Simulation summary

Within DD-RSH-CAM, H in an interstitial position (H_i) in orthorhombic Hf2N2S (space group #71) is found to have a transition level above valence band (+1/-1) of 2.39 eV and a transition level below conduction band (+1/-1) of 1.13 eV.
Dy on Zn's site in Zn2Ti3O8 (space group P4332) was studied in r2SCAN with HSE06 band edges (remark: further charges may be stable; 4f levels left out), where its transition level above valence band (+1/0) equals 4.20 eV and its transition level below conduction band (+1/0) equals 0.22 eV.